Calculated properties

| crystal | case | theory | remark | orders of magnitude in uptake-rate ratio, oxidized W over SiO<sub>2</sub>, at 250 °C | orders of magnitude in uptake-rate ratio, oxidized W over SiO<sub>2</sub>, at 350 °C |
|---|---|---|---|---|---|
| amorphous WO3 with 4.1 OH per nm² (a model of tungsten's native oxide) versus amorphous SiO2 with 4.1 OH per nm² | initial uptake of bis(acetylacetonato)dicarbonylruthenium with no inhibitor, precursor at 10 Pa | transition-state theory on optB88-vdW//r2SCAN+rVV10 (no better than guessing on published processes) | r2SCAN+rVV10 missed its lab check on sticking probabilities; first steps on ideal surfaces, not a film's selectivity; one patch of a glass that a learned potential made; the slab has a lower form; this approach missed its lab check on selectivity; uptake on SiO2 is rough; uptake on oxidised W may be too high | 6.8 | 5.1 |